monoclinic H2VO3 in C2/c, monoclinic, spins alternating (001) planes | LDA (remark: doubtful: the gap is so narrow that the bands may be crossed or inverted) | calculated energy gap 0.05 eV